First-principles data

MgHfZr (P4/nmm)
functional: r²SCAN
absolute value of the nuclear quadrupole coupling constant of hafnium: 47.0 MHz
highest Hf NQR frequency: 10.1 MHz
Vzz(Zr): 2.07 ×10²¹ V/m²
asymmetry parameter η of the Zr EFG tensor: 0.00
absolute value of the nuclear quadrupole coupling constant of zirconium: 8.80 MHz
highest Zr NQR frequency: 2.64 MHz

TiCrAs (Pnma)
functional: r²SCAN
absolute value of the nuclear quadrupole coupling constant of chromium: 7.76 MHz
highest Cr NQR frequency: 3.94 MHz
Vzz(As): -2.24 ×10²¹ V/m²
asymmetry parameter η of the As EFG tensor: 0.66
absolute value of the nuclear quadrupole coupling constant of arsenic: 16.8 MHz
highest As NQR frequency: 9.01 MHz

Ca2SnO2S2 (C2/m)
functional: r²SCAN
absolute value of the nuclear quadrupole coupling constant of sulfur: 12.5 MHz
highest S NQR frequency: 6.33 MHz

Zr3ZnAl (Cmcm)
functional: r²SCAN
absolute value of the nuclear quadrupole coupling constant of aluminum: 0.434 MHz
highest Al NQR frequency: 0.130 MHz

Ca2IrZnN (P4/mmm)
functional: r²SCAN
absolute value of the nuclear quadrupole coupling constant of zinc: 13.7 MHz
highest Zn NQR frequency: 4.11 MHz
Vzz(N): -3.11 ×10²¹ V/m²
asymmetry parameter η of the N EFG tensor: 0.00
absolute value of the nuclear quadrupole coupling constant of nitrogen: 1.54 MHz
highest N NQR frequency: 1.15 MHz

Zn2Ti3O8 (R-3m)
functional: r²SCAN
absolute value of the nuclear quadrupole coupling constant of titanium: 42.8 MHz
highest Ti NQR frequency: 9.10 MHz

Na2ScInSi4O12 (C2)
functional: r²SCAN
absolute value of the nuclear quadrupole coupling constant of indium: 37.4 MHz
highest In NQR frequency: 6.07 MHz

LaCuSi (P63/mmc)
functional: r²SCAN
absolute value of the nuclear quadrupole coupling constant of copper: 50.1 MHz
highest Cu NQR frequency: 25.0 MHz
Vzz(Si): -0.87 ×10²¹ V/m²
asymmetry parameter η of the Si EFG tensor: 0.00

LaCu3Zn2 (Cmmm)
functional: r²SCAN
absolute value of the nuclear quadrupole coupling constant of zinc: 8.61 MHz
highest Zn NQR frequency: 2.38 MHz

CsKZnCl4 (P21/m)
functional: r²SCAN+rVV10
absolute value of the nuclear quadrupole coupling constant of potassium: 1.83 MHz
highest K NQR frequency: 1.04 MHz
Vzz(Zn): 1.41 ×10²¹ V/m²
asymmetry parameter η of the Zn EFG tensor: 0.57
absolute value of the nuclear quadrupole coupling constant of zinc: 4.17 MHz
highest Zn NQR frequency: 1.18 MHz

w-boron monoarsenide
functional: r²SCAN
absolute value of the nuclear quadrupole coupling constant of arsenic: 9.69 MHz
highest As NQR frequency: 4.84 MHz

InSbSe3 (Cmc21)
functional: r²SCAN+rVV10
absolute value of the nuclear quadrupole coupling constant of antimony: 65.6 MHz
highest Sb NQR frequency: 19.3 MHz